DFT results

- Cu4As7TeO24 (Pmm2): r2SCAN meta-GGA (remark: the magnetic order is undecided) largest atom-resolved magnetic moment 0.69 Bohr magnetons, magnetisation μ0M 0.11 T, magnitude of the spin polarization at the Fermi level 84 %, energy gain of the FM state over the most stable alternative spin configuration 2 meV per magnetic atom
- La15Cu16AuO48 (Cm): r²SCAN+U largest atom-resolved magnetic moment 0.81 Bohr magnetons, magnetisation μ0M 0.00 T